Crystal & Symmetry & Theory & Result \\
\hline
tetragonal Ni$_{2}$TiY & P4/mmm & DFT (r2SCAN) & bulk modulus K 120 GPa \\
tetragonal BaK$_{8}$Te$_{6}$ & I$\bar{4}$2m & r2SCAN+rVV10 & Fermi-level DOS projected onto Ba 5d orbitals (per eV per Ba atom) 0.13; Fermi-level DOS projected onto Te 5s orbitals (per eV per Te atom) 0.005; Fermi-level DOS projected onto Te 5p orbitals (per eV per Te atom) 0.69 \\
tetragonal Zn$_{2}$Ag$_{3}$Mg & P4/mmm & DFT (r2SCAN) & elastic stiffness C11 105 GPa; elastic stiffness C12 87.9 GPa; elastic stiffness C13 81.0 GPa; elastic stiffness C33 109 GPa; elastic stiffness C44 59.5 GPa; elastic stiffness C66 61.9 GPa \\
NiRh2 & P4/nmm & DFT (r2SCAN) & μ_0M_s 0.42 T; spin polarization ratio at the Fermi level -20 % \\